PET-MAD-S 1.6 (machine-learned potential) run on NaMoO3 [R-3c], R3c symmetry prior to optimization finished: energy relative to the R-3c structure = 0.00 meV/atom
DFT-PBE run on CrGa3Al2 [R-3c] finished: volume = 15.1 Å³ per atom
DFT-r2SCAN run on GaAlBi2 [P3m1] finished: volume = 32.2 Å³ per atom
DFT-PBE run on GeSiO4 [P2_1/c], biaxial ε_∥ = -1.2%, (010) plane finished: lattice constant a = 5.109 Å, lattice constant b = 4.425 Å, lattice constant c = 5.108 Å, density = 5.200 g/cm³, mean distance to the nearest neighbour = 1.785 Å, shortest distance from Si to its first shell of neighbours = 1.756 Å
DFT-PBEsol run on Pb4SeTe3 [R3m] finished: hole mass (harmonic mean over directions) = 0.442 m_e
DFT-PBEsol run on BiInO3 [R32], +2.25% shear strain between [1-100] and [11-20] finished: mean distance to the nearest neighbour = 2.220 Å, shortest distance from Bi to its first shell of neighbours = 2.284 Å, longest distance from Bi to its first shell of neighbours = 2.480 Å
DFT-PBE run on Fe12As3P4 [P-6] finished: net moment = 0.73 μB per atom
DFT-PBE run on PbSn [R-3m] finished: density of states within about 0.2 eV of the Fermi level = 0.541 states/eV per atom, mean Fermi velocity = 12.66 10⁵ m/s
DFT-PBEsol run on Zr2TaCo2Si3 [Cmc2_1] finished: density of states within about 0.4 eV of the Fermi level = 0.645 states/eV per atom
SevenNet-0 (machine-learned potential) run on Sn2HfSiO8 [P2] finished: lowest optical phonon at the zone centre (negative if imaginary) = 129.5 cm⁻¹
DFT-PBE run on Ta4OsFe2Ir [R-3m], -1.2% uniaxial strain along [0001] finished: density of states within about 0.2 eV of the Fermi level = 0.830 states/eV per atom, spin polarisation near the Fermi level = 28.07 %, largest spin moment on one atom = 1.793 μB, energy relative to the unstrained cell = 1.600 meV/atom, uniaxial stress, positive in tension = -2.820 GPa
HSEsol+SOC run on niobium(III) nitride [P6_3mc] finished: theoretical band gap = 0.00 eV [measured: NbN (δ, cubic, Fm-3m): band gap 0 eV (a metal, no gap)]
GFN1-xTB (tight binding) run on GeSi4C4Sn [P3m1], -1.6% biaxial strain in the (11-20) plane finished: theoretical band gap = 0.00 eV
DFT-PBEsol run on YAlSi2O7 [C2] (remark: doubtful) finished: hole mass (harmonic mean over directions) = 2.674 m_e
DFT-HSE06 run on La2Si2O7 [P21/m] finished: theoretical band gap = 6.69 eV
DFT-PBEsol run on In2AlP2As [Cm], under uniaxial strain of -2% in the [010] direction (remark: doubtful) finished: mean electronic relative permittivity = 11.06, long-wavelength refractive index (mean over directions) = 3.326
DFT-PBE run on orthorhombic tridymite (silicon(IV) oxide) [C222_1], under uniaxial strain of -0.8% in the [100] direction finished: lowest optical phonon at the zone centre (negative if imaginary) = 40.57 cm⁻¹
PET-OMat-S (machine-learned potential) run on CoNiAl2 [R3m] (remark: without LO-TO splitting) finished: top optical phonon = 371 cm⁻¹
PBE+D3(BJ) run on Mo4S3Se4Te [Cm], +1.6% uniaxial strain along [010] finished: hole mass (harmonic mean over directions) = 0.924 m_e, energy relative to the unstrained cell = 2.561 meV/atom, uniaxial stress, positive in tension = 2.720 GPa
PET-OMat-S (machine-learned potential) run on Pb3WS6 [Fm-3m] finished: energy of formation = -0.07 eV per atom
PET-MAD-S 1.6 (machine-learned potential) run on YIn2N3 [C2/c] finished: volume = 13.3 Å³ per atom
DFT-PBE run on MgSnAs2 [Ima2] finished: volume = 23.0 Å³ per atom
DFT-PBEsol run on GeSi2O6 [C222], biaxial ε_∥ = -0.75%, (001) plane finished: lattice constant a = 5.105 Å, lattice constant b = 8.981 Å, lattice constant c = 5.721 Å, density = 2.846 g/cm³, mean distance to the nearest neighbour = 1.629 Å, strain normal to the (001) plane = 0.926 %
MACE-MPA-0 (machine-learned potential) run on FeI3O9 [P6_3] (remark: not the ground state) finished: volume = 16.6 Å³ per atom